r²SCAN run on amorphous InGaZnO4 of low density (5.53 g/cm³), O atom (bonded to 1 In and 2 Ga; 3.58 Å from the defect) at interstitial H (charge -1; as a hydroxyl; nearest metals In at 2.5 Å, In at 2.7 Å, Zn at 2.7 Å, In at 2.7 Å and In at 2.9 Å) (remark: such values missed their lab check; a learned potential made the glass; metals trap two of the electrons, and in HSE06 such forms are almost never as stable as charge +1; includes a lasting rearrangement of the glass) finished: quadrupole coupling C_Q of ¹⁷O = 5.34 MHz, field-gradient asymmetry η = 0.41